DFT results

Compound	Symmetry	System	Functional	Remark	Result
low quartz (SiO2)	-	pair made of Ga substituting for Si and Ge substituting for Si, charge 0, spin 1/2, about C1 symmetry, nucleus: Si with 4 O at 1.59 to 1.62 Å, 3.52 Å from the atom with the most spin	HSE	HSE06, which gave the structure, may spread the hole too far; the isotropic part lacks core polarization	smallest-magnitude principal value of the ²⁹Si hyperfine tensor 0.22 MHz; ²⁹Si principal hyperfine coupling constant (intermediate in magnitude) 1.11 MHz; largest-magnitude principal component of A(²⁹Si) 1.17 MHz
amorphous In-Ga oxide (In:Ga = 1:5)	-	O atom (bonded to 1 In and 2 Ga at 1.85 to 2.15 Å), defect-free, quenched sample 7	HSE06 on r2SCAN geometries	such values missed their lab check; a learned potential made the glass	oxygen-17 quadrupolar coupling C_Q 4.58 MHz
In0.5Ga0.5As(110) slab, initially bare, with Cl surface coverage of 12.3 atoms per square nanometre	-	reaction HCl(g) → Cl(surface) + 1/2 H2(g), 1.46 nm² cell	rev-vdW-DF2//r2SCAN+rVV10	r2SCAN+rVV10 missed its lab check on metals; a rebuilt layer, which a real surface needn't reach; the alloy is an ordered stand-in	mean reaction energy between zero coverage and this coverage -0.67 eV
GaN(10-10) with all outermost Ga and N atoms singly capped by F and H respectively	-	etch step *GaF + *NH + HCl(g) → *GaF-Cl + *NH-H (HCl splitting its H-Cl bond over GaF and NH), 0.99 nm² cell	rev-vdW-DF2//r2SCAN+rVV10	not checked against measurements	energy of adsorption before reaction (negative = favourable) -0.42 eV; ΔE_rxn from isolated reactants to product 1.01 eV
Si(100)-(2×1), with one H on each dimer atom	-	band of the rock of CH3 bonded to Al (the lower in wavenumber of 2 such; 2 modes per cell) at the reacting site after the step Si-H* + AlMe3 → Si-AlMe2* + CH4, 1.2 nm² cell	r2SCAN+rVV10	not checked against measurements; the product may have lower forms	infrared intensity I_⊥ (per cell, field perpendicular to the surface plane) 0.5 km/mol
borophosphosilicate glass with a 3:2:14 molar ratio of boron to phosphorus to silicon (model composition Si28B6P4O75)	-	reaction Si-O + HCl → Si-Cl + H-O of one molecule with one Si-O bond, at one 1.62 Å bond picked for a low transition state, with the attacked Si bonded to 4 O, and the leaving O to 2 Si at an angle of 137° to the bond	r2SCAN+rVV10	not checked against measurements; the glass is a bond-switching model	relative energy ΔE of the reactant complex (free gas + empty glass = 0) -0.59 eV
clean Rh(111)	-	band of the in-plane vibration of H bonded to three Rh (mixed with the up-and-down vibration of H bonded to three Rh; the higher in wavenumber of 2 such; one mode per cell) at the reacting site after the step SiH2Cl* → SiH2* + Cl* (earlier: SiH2Cl2 dissociates at its bond to Cl), 1.0 nm² cell	GGA-PBEsol	such values missed their lab check in r2SCAN+rVV10; the product may have lower forms	harm. freq. 749 cm^-1
OsAl	Pm-3m	free-standing 3.03 nm thick (111) film, 35 atomic layers, both faces Al-terminated, 300 K, current along [10-1], by projection on atomic spheres	r²SCAN	-	fraction of the ballistic conductance carried by layer 7 from the top (Al) 0.1 %; fraction of the ballistic conductance carried by layer 8 from the top (Os) 5.3 %; fraction of the ballistic conductance carried by layer 9 from the top (Al) 0.1 %; fraction of the ballistic conductance carried by layer 10 from the top (Os) 5.4 %; fraction of the ballistic conductance carried by layer 11 from the top (Al) 0.2 %; fraction of the ballistic conductance carried by layer 12 from the top (Os) 5.9 %
the aqueous cleavage of the Si-N bond of Si(NH2)2(OH)-NHSiH3 (a cluster model of silicon nitride) by OH⁻	-	6 further explicit waters, etchant at 1 mol/L, associative path	ωB97M-V/SMD//B3LYP-D4	this method missed its lab check	third-intermediate (adduct) electronic energy relative to the reactants at infinite separation -74.6 kJ/mol; ΔE_elec(separated reactants → TS4, H transfer) -29.5 kJ/mol; electronic energy of INT4 (adduct) relative to the separated reactants -49.5 kJ/mol; electronic energy of the fifth transition state relative to the separated reactants (Si-N breaks and H transfer) -41.3 kJ/mol; electronic energy change from the isolated reactants to the product complex -102.7 kJ/mol
zinc-blende SiGe	-	pair made of Ga substituting for Si and a missing Si atom, an ordered alloy, charge 0, spin 1/2, about C1 symmetry	DD-PBE0 on HSE06 geometries	-	summed spin population Σρ(Ga) 0.00 electrons; summed spin population Σρ(Ge) 0.65 electrons; summed spin population Σρ(Si) 0.35 electrons
Ir(C2H4)2Cp adsorbed on Ir(111) precovered with 1.9 (Cp) per nm²	-	1.61 nm² cell	optB88-vdW//rev-vdW-DF2	the same calculation in rev-vdW-DF2 missed its lab check on clean surfaces; the layer has a lower arrangement that the search missed	formation energy (against Ir(C2H4)2Cp(g)) -1.22 eV
SiO2 on Si3N4	-	O vacancy (charge 0; 5.2 Å into the amorphous SiO2 from the interface; nearest its centre are Si at 1.3 Å, Si at 1.4 Å and O at 2.2 Å) in a stack	PBEsol on HSE06 geometries	atoms' shifts narrowly missed their lab check; one small model of the interface	initial-state Si 2p binding energy shift due to the defect, for a single atom 3.9 Å from the defect centre 0.16 eV; initial-state O 1s binding energy shift due to the defect, for a single atom 4.0 Å from the defect centre 0.04 eV; initial-state O 1s binding energy shift due to the defect, for a single atom 4.2 Å from the defect centre -0.04 eV
HfO2 film on the GaN(0001) substrate	-	N atom (bonded to 3 Ga at 1.94 to 1.95 Å; 0.0 Å from the defect's centre; 1.2 Å into the GaN from the interface at the N face (000-1) of GaN) at an N dangling bond (backed by three Ga) (charge 0; spin moment 1 μB; 1.2 Å into the GaN from the interface at the N face (000-1) of GaN) in a stack	HSE	one small model of the interface	IAO partial charge on N in the ground state -0.60 e
monoclinic HfO2	-	pair made of In substituting for Hf and Ti substituting for Hf, charge 0, spin 1/2, about C1 symmetry, nucleus: Hf with 7 O at 2.04 to 2.21 Å, 2.21 Å from the atom with the most spin	HSE	hardly checked against measurements for such a metal; a lower, rearranged state exists; the isotropic part lacks core polarization	¹⁷⁷Hf HFC principal value A_ii (lowest in magnitude) -14.1 MHz; ¹⁷⁷Hf principal hyperfine coupling constant (middle by magnitude) -14.8 MHz; ¹⁷⁷Hf HFC principal value A_ii (greatest in magnitude) -16.5 MHz
amorphous In-Ga-Zn oxide (In:Ga:Zn = 10:1:1)	-	6 Zn atoms, defect-free, quenched sample 6	r²SCAN	such values missed their lab check; a learned potential made the glass	site-averaged absolute value of C_Q for ⁶⁷Zn (all Zn sites) 18.7 MHz; mean abs(C_Q) of ⁶⁷Zn (4 sites, Zn–O CN = 4) 19.8 MHz
bare amorphous Al2O3 substrate	-	C atom (in C2H5Zn; bonded to 3 H and C) of reacted ZnEt2 (split into C2H5Zn (on O) and C2H5 (on Al)), coverage 0.90 per nm²	PBEsol ΔSCF on r2SCAN+rVV10 geometries	its lab check passed, but had no case like this; one small patch, and a learned potential made the glass; other products may be lower	C 1s core-level binding energy (CLBE, from the surface's pre-adsorption vacuum level, aligned to one measured peak) 290.13 eV
CH3 on Co/Si-terminated CoSi(100) with 3.2 Me-amd nm⁻² preadsorbed	-	1.56 nm² cell, Me-amd: N,N'-dimethylacetamidinate	r2SCAN+rVV10//rev-vdW-DF2	the same calculation in rev-vdW-DF2 missed its lab check on clean surfaces; the layer has a lower arrangement that the search missed; the slab's lower magnetic state isn't used	adsorption energy, with more negative values meaning stronger binding -2.07 eV
a-InZnO (In:Zn = 5:1)	-	O atom (bonded to 4 In; 3.49 Å from the defect) at an O vacancy (charge 0; the missing O was bonded to 1 In and 2 Zn; nearest metals Zn at 1.6 Å, Zn at 1.6 Å, In at 1.8 Å, In at 3.1 Å and In at 3.6 Å)	r²SCAN	not checked against measurements; a learned potential made the glass; with the core hole its sign may differ	ΔE_B(O 1s, initial state) with respect to the pristine-film O average -0.02 eV; initial-state ΔBE(O 1s) vs. the same atom without the defect -0.13 eV
anatase TiO2(001) hydroxylated to 4.7 terminal OH groups/nm²	-	O atom (in CHO2; bonded to C, and to Ti of the surface; one of 2 alike) of the adsorbed product of the step OH* + HCOOH → O2CH* + H2O, coverage 0.78 per nm²	HSE06 ΔSCF on r2SCAN+rVV10 geometries	not checked against measurements; the real surface's full reconstruction is left out; the product may have lower forms	O 1s core-level shift (CLS) from the line of O bound to C in gas-phase HCOOH -0.71 eV
amorphous In-Zn oxide (In:Zn = 1:1)	-	36 Zn atoms, defect-free, quenched sample 7	HSE06 on r2SCAN geometries	such values missed their lab check; a learned potential made the glass	site-averaged absolute value of C_Q for ⁶⁷Zn (all Zn sites) 21.3 MHz; mean abs(C_Q) of ⁶⁷Zn (35 sites, Zn–O CN = 4) 21.0 MHz
a free-standing (111) film of 6 cation layers cut from monoclinic (P21/c) HfO2	-	bare, doped with 2 Al for Hf and 1 O vacancy per 49 Å² cell, dopants in the middle layers	one-shot HSE06 on r2SCAN+rVV10 orbitals and geometries	not checked against measurements	reaction energy for Al doping from corundum with monoclinic HfO2 as the by-product 1.511 eV per Al
lone Ti atom adsorbed on Pt(111) with both in-plane lattice constants expanded by 3%	-	-	r2SCAN+rVV10	this method missed its lab check on metal adatoms; the slab's magnetism may be an artefact	E_ad, free-atom reference (negative for exothermic adsorption) -6.930 eV
InP	F-43m	P vacancy at the P-core Lomer dislocation, Burgers vector 1/2⟨110⟩, line along ⟨110⟩, glide plane (001), core structure: 5/7 ring, one defect per 16.7 Å of line	dielectric-dependent r2SCAN hybrid on r2SCAN geometries	the same calculation in r2SCAN missed its lab check in Si; includes the potential of a charged line, which depends on the cell; the crystal between the cell's cores is strongly sheared	dislocation binding energy of the defect with charge +1, positive if attractive 1.23 eV
cadmoselite (CdSe)	-	interstitial Mn atom	r2SCAN+rVV10 with HSE06 band edges	a lower state may be missing; spin-orbit coupling matters here, and is left out; less sure for a partly filled d or f shell	(+1/+2) level relative to the valence band maximum 1.49 eV; (+1/+2) level's depth below the conduction band minimum 0.09 eV
bare CuO(111)	-	reaction Cu* + 2 HCl(g) + 2 NH3(g) → Cu vacancy holding 2 H + CuCl2(NH3)2(g) at a top Cu atom (originally bonded to 3 O), 1.39 nm² cell	rev-vdW-DF2//r2SCAN+rVV10	not checked against measurements; another spin state is close in energy; its electronic state is in doubt; r2SCAN+rVV10 distorts this crystal's cell	overall reaction energy, normalised to the number of atoms removed -2.24 eV
CH2C(CH)O* dissociation to CHC(CH)O* + H* on the RuAl(110) surface exposing both Al and Ru	-	-	r2SCAN+rVV10//rev-vdW-DF2	not checked against measurements; the slab's lower magnetic state isn't used	reaction energy relative to isolated adsorbed species, without coadsorbate interactions 0.25 eV
polar orthorhombic (Pca21) Hf0.5Zr0.5O2 with Ge on 3.12% of the cation sites and Ti on 3.12% of the cation sites	-	stress-free, one quasi-random Hf15Zr15GeTiO64 cell, lowest unconstrained path found for polarization reversal in 32 formula units	r²SCAN	not checked against measurements; may be too low; the saddle is unconfirmed	energy barrier for polarization reversal 23.6 meV per formula unit
isolated In adatom on Ru(10-10)	-	-	transition-state theory on PBEsol	the same calculation in r2SCAN+rVV10 missed its lab check on barriers	hop frequency per pathway in the easiest direction at 25 °C 4.1e+09 s⁻¹; hop frequency per pathway in the easiest direction at 100 °C 1.5e+10 s⁻¹; hop frequency per pathway in the easiest direction at 250 °C 6.3e+10 s⁻¹
V_O + NH complex near the a-Al2O3/a-InGaZnO4 interface	-	6.4 Å into the amorphous InGaZnO4 from interface 1	HSE	one site in one model; the passivant doesn't stay bonded at the defect; its depth differs with its charge; this method missed its lab check	Fermi contact coupling of 14N at the atom carrying the most spin, charge state +3 22.8 MHz
monoclinic ZrO2	P2_1/c	pair made of Mg substituting for Zr and Ti substituting for Zr, charge -1, spin 1/2, about C1 symmetry, nucleus: Zr with 7 O at 2.03 to 2.26 Å, 2.21 Å from the atom with the most spin	HSE	this charge is never the stable one	⁹¹Zr nuclear quadrupole coupling constant (NQCC) 19.5 MHz; asymmetry parameter η 0.59; spin-up minus spin-down electron count in the atom's Voronoi cell -0.012 electrons; integrated s spin density inside the atomic PAW sphere -0.002 electrons; p-projected spin magnetization within the atom's PAW sphere -0.001 electrons; N_d↑ − N_d↓ in the atom's PAW sphere -0.009 electrons
one additional C atom incorporated in an amorphous Ta75Si25 matrix	-	in one cell, at the highest saddle of the easiest endless path, with nearby atoms Si 1.95, Ta 2.04, Ta 2.06, Ta 2.16, Ta 2.46 Å away	r²SCAN	a learned potential made the glass	imaginary wavenumber of C with the host held fixed, lowest of its three modes 88 cm^-1; median of the three carbon vibration frequencies in the frozen-host approximation 592 cm^-1; highest of the three normal-mode frequencies of carbon in a rigid host 778 cm^-1
a-InZnO (In:Zn = 1:3)	-	O atom (bonded to 1 In and 3 Zn; 3.86 Å from the defect) at an O vacancy holding one H (charge -1; as H on metal; the missing O was bonded to 1 In and 3 Zn; nearest metals Zn at 1.3 Å, In at 2.0 Å, Zn at 2.1 Å, Zn at 2.3 Å and Zn at 3.1 Å)	r²SCAN	such values missed their lab check; a learned potential made the glass; it may ionize in a larger cell; metals trap two of the electrons, and in HSE06 such forms are almost never as stable as charge +1	oxygen-17 quadrupolar coupling C_Q 3.03 MHz; electric field gradient asymmetry parameter 0.54